DFT results

formula & symmetry & case & method & result \\
\hline
Zr3TiSeTe7 & P3m1 & neutral Ti-on-Te antisite (site 6 of 7), 36-atom cell & DFT (LDA) & density of states within about 0.4 eV of the Fermi level 0.635 states/eV per atom \\
Fe3Ga & Pm-3n, no. 223 & Pb on the Ga site, 1 out of 8 & BEEF-vdW & density of states within about 0.4 eV of the Fermi level 0.683 states/eV per atom; spin polarisation near the Fermi level -22.88 %; largest spin moment on one atom 2.266 μB \\